Computed values

Ga5Ir4Pd (space group P4/mmm, #123) by r²SCAN => imaginary part of the interband dielectric function at 0.5 eV 40, imaginary part of the interband dielectric function at 0.75 eV 28, imaginary part of the interband dielectric function at 1 eV 28, imaginary part of the interband dielectric function at 1.25 eV 23, imaginary part of the interband dielectric function at 1.5 eV 16, imaginary part of the interband dielectric function at 2 eV 14
B2Ir5PSc2 (space group P4/mbm, #127) by r²SCAN => magnitude of the B quadrupole coupling constant 0.483 MHz, maximum boron nuclear quadrupole resonance (NQR) frequency 0.245 MHz, main component V_zz of the EFG tensor at P -1.29 ×10²¹ V/m², asymmetry parameter η of the P EFG tensor 0.00
FeZn3Zr4 (space group P4/mmm, #123) by r²SCAN => DOS at E_F 0.49 per eV per atom
Mg2N6TaZr3 (space group C2/m, #12) by r²SCAN => formation enthalpy -1.59 eV atom⁻¹